Crystal, Space group, System, Functional, Result
Al3P2As, Imm2, "+1.5% (100) biaxial strain, out-of-plane dimension fixed", r2SCAN, "energy relative to the unstrained cell 6.057 meV/atom; mean in-plane stress, positive in tension 2.967 GPa"
chalcopyrite AgInS2, -, "-4.5% (001) biaxial strain, out-of-plane dimension fixed", GAM, "energy relative to the unstrained cell 36.08 meV/atom; mean in-plane stress, positive in tension -5.213 GPa"
GaNbO4, C2/m, ε_biax = -1.5% in the (001) plane, PET-MAD-S 1.6 (machine-learned potential), "energy relative to the unstrained cell 6.166 meV/atom; mean in-plane stress, positive in tension -5.399 GPa"
ordered Cd0.25Zn0.75S0.75Se0.25, R3m, shear strain of +1.5% between the [0001] and [11-20] directions, PBEsol, energy relative to the unstrained cell 0.338 meV/atom; shear stress 0.339 GPa
wurtzite CdS, P63mc, uniaxial strain ε = +1% along [0001], r2SCAN, "energy relative to the unstrained cell 0.427 meV/atom; uniaxial stress, positive in tension 0.653 GPa"
orthorhombic perovskite KNbO3, -, ε_biax = +1.2% in the (001) plane, revTPSS, "energy relative to the unstrained cell 3.275 meV/atom; mean in-plane stress, positive in tension 3.736 GPa"
WSSe, R3m, +1% biaxial strain in the (0001) plane, BEEF-vdW, "energy relative to the unstrained cell 2.818 meV/atom; mean in-plane stress, positive in tension 2.203 GPa"
NbRhSn, F-43m, uniaxial strain ε = +0.75% along [111], PET-MAD-S 1.6 (machine-learned potential), "energy relative to the unstrained cell 0.518 meV/atom; uniaxial stress, positive in tension 1.113 GPa"